Simulation summary

chlorine-on-oxygen substitutional defect in InGaZnO4 (amorphous, low density, 5.53 g/cm³), in place of O that had bonds to Ga (1.86 Å), Zn (1.94 Å) and In (2.32 and 2.40 Å), n-type limit (EF at CBM), ½Cl2 and ½O2 reservoirs
functional: HISS
remark: a learned potential made the glass; not checked against measurements; one site in one model; a lower form of another sort isn't counted
E_f (q = +1): 2.53 eV